When a (10-10) slab of Ga3N2P (P31m) (film 10.2 angstroms in thickness) is calculated with r²SCAN, the electron affinity is 4.2 eV.

We ran HSE on a (100) film of AgMgSr6 (approximately 9 Å in thickness, {110}-oriented in the parent tetragonal frame, indium in place of the outermost magnesium) (remark: doubtful) and found that its density of states within about 0.2 eV of the Fermi level is 1.096 states/eV per atom.

We ran DFT-LDA on Te_Br in a sheet of Br2FY (1 of 18 replaced) and found that its electron affinity is 6.0 eV.

We ran r²SCAN+SOC on the (100) surface of alpha-WB (I41/amd) (7.8 Å film) and found that its calculated band gap is 0.0 eV. In the lab, bulk WB (I41/amd) shows a band gap of 0 eV (a metal, no gap).

We ran GGA-PBEsol on Ge2Si2TiW (F222) and found that its density of states within about 0.4 eV of the Fermi level is 0.400 states/eV per atom, its shear modulus (Hill average) is 104.9 GPa, its Young's modulus (Hill average) is 260.7 GPa, its Poisson's ratio (Hill average) is 0.242, its longitudinal speed of sound in a polycrystal is 6.072 km/s and its transverse speed of sound in a polycrystal is 3.542 km/s.

When Ga5N2P3 (Imm2) is calculated with HSE, the volume is 16 Å³ per atom.

We ran r²SCAN on neutral O_i in CaMg4Rh (Pmma) (48-atom supercell, referenced to the pure elements) and found that its formation energy is -4.9 eV.

We ran r²SCAN on SrPd2Ge2 (I4/mmm) and found that its formation energy is -0.7 eV per atom.

We ran GW (G₀W₀@PBEsol) on a (010) slab of As3GaIn3P (Cm) (film 6.3 angstroms in thickness) and found that its calculated band gap is 1.3 eV.

When neutral N_i in Hf4N2SZn (P-6m2) (32 atoms per supercell) is calculated with MGGAC, the density of states within about 0.4 eV of the Fermi level is 0.270 states/eV per atom.

We ran GGA-PBEsol on a (111) film of Ir3Rh (about 9 Å thick, with Co for the outermost Rh) and found that its mean distance to the nearest neighbour is 2.615 Å, its height between the outermost atoms is 6.489 Å and its distance from a replaced site to the nearest atom of the rest of the film is 2.581 Å.

When neutral Vac_Zn (next to 8 Ag and 6 Zn) in Ag3RhZn4 (P4/mmm) (32-atom supercell, referenced to the pure elements) is calculated with HSE (remark: doubtful: it includes the strain energy of another functional's geometry), the formation energy is 0.6 eV.

When Y_Hf in HfNb3O6 (R-3) (1 of 4 replaced) is calculated with r²SCAN (remark: doubtful: the moment doesn't fit the electron count, so bands are partly filled on this k-mesh), the net spin moment of the cell is 0.778 μB and the largest spin moment on one atom is 0.078 μB.

When Al2GaInP3Sb (Pm) is calculated with GGA-PBEsol (remark: doubtful: the gap is so narrow that the bands may be inverted), the electron effective mass is 0.13 electron masses.

When a (100) slab of BaIn2Te4 (P4/nbm) (film 12.7 angstroms in thickness) is calculated with HSE, the electron affinity is 4.0 eV.

We ran OFR2 on Ag2Al2STe3 (C2) and found that its calculated band gap is 1.4 eV.

When GaO4Ta (Pna21) is calculated with GGA-PBEsol, the formation energy is -2.5 eV per atom.

When Ge_O (site 3 of 3) in CaO6V2 (C2/m) (1 of 18 replaced) is calculated with r²SCAN, the mean distance from the doped site to its nearest neighbour is 1.818 Å.

We ran r²SCAN+SOC on Pb_Al in AlSi2Ta5 (Fmmm) (1 of 4 replaced) and found that its density of states within about 0.4 eV of the Fermi level is 0.264 states/eV per atom.

We ran r²SCAN on neutral Vac_S (site 4 of 5) in a sheet of Mo2S10W3 (30 atoms per supercell) and found that its electron affinity is 4.8 eV.

We ran r²SCAN on Tl_In in InMg4Pd3 (P4/mmm) (25% Tl doping) and found that its density of states within about 0.4 eV of the Fermi level is 0.322 states/eV per atom.

We ran LAK on neutral Vac_Zn (site 6 of 6) in S3Se2TeZn6 (P3m1) (36-atom supercell, referenced to the pure elements) (remark: doubtful: it includes the strain energy of another functional's geometry) and found that its formation energy is 4.0 eV.

We ran PET-MAD-S 1.6 (machine-learned potential) on neutral Vac_Rh (next to 6 Ga, 6 Rh and 2 Sc) in Ga3Rh4Sc (Pmmm) (32-atom supercell, referenced to the pure elements) and found that its formation energy is 1.6 eV.

When a (010) film of Hf2IrO8Ti (film thickness ca. 10 Å, Miller indices {110} referred to the underlying tetragonal lattice) is calculated with r²SCAN, the work function is 5.7 eV.